Relaxed structures from a DFT study of MoCl5 adsorbed on Ge(100)-(2×1), with one OH and one H on each dimer, and every OH on the same side of the row

They can include metastable forms and reference structures, such as a clean host or a free molecule. Learned potentials proposed many of the starting structures, and made any amorphous part.

A slab (Cl5Ge56H24MoO4, net moment 1 μB), relaxed in r2SCAN+rVV10 with the first 32 atoms held:
90
Lattice="11.3135 0 0 0 11.3135 0 0 0 32" pbc="T T F"
H 3.679 0.85 5.012
H 9.329 0.845 5
H 4.81 1.982 5.005
H 10.466 1.981 5.005
H 0.845 3.673 5
H 6.507 3.678 5.011
H 1.98 4.81 5.005
H 7.639 4.811 5.005
H 3.673 6.502 5
H 9.335 6.507 5.012
H 4.809 7.638 5.005
H 10.467 7.639 5.005
H 0.85 9.335 5.012
H 6.502 9.33 5
H 1.982 10.467 5.005
H 7.637 10.466 5.005
Ge 2.828 0 5.94
Ge 8.485 0 5.94
Ge 0 2.828 5.94
Ge 5.657 2.828 5.94
Ge 2.828 5.657 5.94
Ge 8.485 5.657 5.94
Ge 0 8.485 5.94
Ge 5.657 8.485 5.94
Ge 1.414 1.414 7.354
Ge 7.071 1.414 7.354
Ge 4.243 4.243 7.354
Ge 9.899 4.243 7.354
Ge 1.414 7.071 7.354
Ge 7.071 7.071 7.354
Ge 4.243 9.899 7.354
Ge 9.899 9.899 7.354
Ge 11.295 0.024 8.761
Ge 2.807 2.843 8.764
Ge 8.503 2.824 8.76
Ge 0.018 5.623 8.756
Ge 5.638 5.682 8.765
Ge 2.864 8.463 8.75
Ge 8.46 8.505 8.762
Ge 5.665 11.295 8.763
Ge 4.235 1.412 10.111
Ge 7.083 4.266 10.106
Ge 9.887 7.048 10.079
Ge 1.441 9.904 10.071
Ge 9.901 1.431 10.241
Ge 7.054 9.897 10.248
Ge 1.404 4.225 10.253
Ge 4.247 7.078 10.257
Ge 5.681 2.824 11.449
Ge 0.051 8.435 11.384
Ge 2.807 0.003 11.496
Ge 8.487 5.675 11.511
Ge 8.469 0.023 11.666
Ge 11.284 2.841 11.738
Ge 2.822 5.649 11.683
Ge 5.648 8.498 11.738
Ge 9.988 9.802 12.837
Ge 7.003 1.49 13.019
Ge 4.329 4.187 12.962
Ge 1.34 7.114 12.996
Ge 1.434 1.347 13.066
Ge 9.81 4.322 13.071
Ge 7.128 7.025 13.077
Ge 4.156 9.983 13.052
Ge 3.403 2.28 14.172
Ge 9.101 8.005 14.201
Ge 0.547 10.65 14.153
Ge 5.173 0.508 14.316
Ge 7.952 3.337 14.314
Ge 6.177 5.116 14.284
Ge 10.818 6.168 14.31
Ge 2.334 8.919 14.299
H 5.579 0.206 15.757
Cl 0.007 2.481 15.821
O 2.954 2.974 15.79
H 8.28 2.962 15.763
H 11.197 5.857 15.762
H 2.619 8.545 15.752
O 8.972 8.957 15.772
O 5.735 5.704 15.914
O 10.966 10.788 15.898
H 10.124 10.255 15.957
H 10.874 0.426 16.167
H 5.244 5.057 16.436
Cl 2.594 0.231 16.52
H 8.668 8.448 16.531
Mo 2.067 2.537 17.312
Cl 1.49 4.67 17.947
Cl 3.915 2.542 18.667
Cl 0.711 1.456 18.821

A slab (Cl5Ge56H24MoO4, net moment 1 μB), relaxed in r2SCAN+rVV10 with the first 32 atoms held:
90
Lattice="11.3135 0 0 0 11.3135 0 0 0 32" pbc="T T F"
H 3.679 0.85 5.012
H 9.329 0.845 5
H 4.81 1.982 5.005
H 10.466 1.981 5.005
H 0.845 3.673 5
H 6.507 3.678 5.011
H 1.98 4.81 5.005
H 7.639 4.811 5.005
H 3.673 6.502 5
H 9.335 6.507 5.012
H 4.809 7.638 5.005
H 10.467 7.639 5.005
H 0.85 9.335 5.012
H 6.502 9.33 5
H 1.982 10.467 5.005
H 7.637 10.466 5.005
Ge 2.828 0 5.94
Ge 8.485 0 5.94
Ge 0 2.828 5.94
Ge 5.657 2.828 5.94
Ge 2.828 5.657 5.94
Ge 8.485 5.657 5.94
Ge 0 8.485 5.94
Ge 5.657 8.485 5.94
Ge 1.414 1.414 7.354
Ge 7.071 1.414 7.354
Ge 4.243 4.243 7.354
Ge 9.899 4.243 7.354
Ge 1.414 7.071 7.354
Ge 7.071 7.071 7.354
Ge 4.243 9.899 7.354
Ge 9.899 9.899 7.354
Ge 11.29 0.019 8.766
Ge 8.503 2.8 8.755
Ge 2.806 2.855 8.761
Ge 0.016 5.655 8.768
Ge 5.631 5.679 8.765
Ge 2.838 8.46 8.76
Ge 8.471 8.504 8.768
Ge 5.696 11.287 8.755
Ge 4.262 1.415 10.062
Ge 7.066 4.23 10.08
Ge 9.906 7.092 10.126
Ge 1.398 9.883 10.099
Ge 1.409 4.259 10.246
Ge 9.889 1.41 10.253
Ge 4.226 7.069 10.252
Ge 7.089 9.899 10.259
Ge 8.501 5.62 11.443
Ge 2.873 11.283 11.401
Ge 5.65 2.826 11.458
Ge 11.293 8.524 11.544
Ge 8.49 0.005 11.748
Ge 11.305 2.839 11.685
Ge 2.804 5.671 11.731
Ge 5.654 8.486 11.688
Ge 1.52 1.334 12.87
Ge 7.121 6.957 12.941
Ge 6.982 1.496 13.018
Ge 4.298 4.166 13.002
Ge 9.825 4.303 13.032
Ge 4.186 9.969 12.997
Ge 1.33 7.165 13.071
Ge 9.983 9.907 13.16
Ge 3.327 2.277 14.218
Ge 8.987 7.905 14.192
Ge 5.125 0.516 14.273
Ge 7.961 3.338 14.295
Ge 6.178 5.115 14.255
Ge 10.788 6.151 14.328
Ge 2.363 9.01 14.308
Ge 0.677 10.869 14.302
H 8.12 0.028 15.684
H 5.503 0.13 15.712
H 8.327 2.956 15.737
H 2.791 8.66 15.737
O 0.699 0.535 15.81
O 2.776 2.759 15.844
H 11.094 5.791 15.784
O 5.71 5.691 15.881
O 8.971 10.932 15.899
H 2.086 2.136 16.126
Cl 7.865 8.205 16.141
H 5.138 5.061 16.334
H 0.459 0.023 16.596
Cl 11.075 8.983 16.763
Mo 9.117 10.067 17.571
Cl 7.092 11.109 18.087
Cl 10.346 0.237 18.757
Cl 8.758 8.515 19.188

A slab (Ge56H24O4), relaxed in r2SCAN+rVV10 with the first 32 atoms held:
84
Lattice="11.3135 0 0 0 11.3135 0 0 0 28" pbc="T T F"
H 3.679 0.85 5.012
H 9.329 0.845 5
H 4.81 1.982 5.005
H 10.466 1.981 5.005
H 0.845 3.673 5
H 6.507 3.678 5.011
H 1.98 4.81 5.005
H 7.639 4.811 5.005
H 3.673 6.502 5
H 9.335 6.507 5.012
H 4.809 7.638 5.005
H 10.467 7.639 5.005
H 0.85 9.335 5.012
H 6.502 9.33 5
H 1.982 10.467 5.005
H 7.637 10.466 5.005
Ge 2.828 0 5.94
Ge 8.485 0 5.94
Ge 0 2.828 5.94
Ge 5.657 2.828 5.94
Ge 2.828 5.657 5.94
Ge 8.485 5.657 5.94
Ge 0 8.485 5.94
Ge 5.657 8.485 5.94
Ge 1.414 1.414 7.354
Ge 7.071 1.414 7.354
Ge 4.243 4.243 7.354
Ge 9.899 4.243 7.354
Ge 1.414 7.071 7.354
Ge 7.071 7.071 7.354
Ge 4.243 9.899 7.354
Ge 9.899 9.899 7.354
Ge 11.296 0.023 8.761
Ge 2.803 2.846 8.762
Ge 8.515 2.823 8.76
Ge 0.011 5.622 8.758
Ge 5.641 5.678 8.762
Ge 2.863 8.478 8.761
Ge 8.458 8.506 8.76
Ge 5.659 11.285 8.761
Ge 4.223 1.401 10.101
Ge 7.085 4.257 10.099
Ge 9.871 7.043 10.084
Ge 1.45 9.935 10.097
Ge 9.914 1.43 10.245
Ge 4.255 7.081 10.247
Ge 7.051 9.887 10.248
Ge 1.4 4.229 10.251
Ge 5.698 2.784 11.412
Ge 0.064 8.424 11.369
Ge 8.45 5.687 11.529
Ge 2.801 0.046 11.556
Ge 8.462 0.024 11.652
Ge 2.85 5.636 11.66
Ge 5.652 8.486 11.748
Ge 0.004 2.82 11.75
Ge 9.977 9.791 12.805
Ge 4.323 4.113 12.879
Ge 6.995 1.466 13.021
Ge 9.803 4.306 13.025
Ge 1.369 7.105 12.977
Ge 4.189 10.004 13.048
Ge 1.542 1.474 13.203
Ge 7.089 7.005 13.155
Ge 0.55 10.686 14.047
Ge 9.126 7.978 14.179
Ge 5.148 0.535 14.333
Ge 7.941 3.341 14.283
Ge 6.08 5.048 14.29
Ge 10.836 6.147 14.258
Ge 2.338 8.948 14.253
Ge 3.502 2.464 14.502
H 5.637 0.083 15.72
H 8.334 2.94 15.718
H 11.19 5.854 15.724
H 2.574 8.643 15.738
O 9.125 8.886 15.812
O 5.417 5.287 15.916
O 11.006 10.665 15.927
O 3.453 3.216 16.007
H 10.245 9.978 15.952
H 4.708 4.604 16.054
H 10.65 0.204 16.208
H 8.908 8.334 16.571
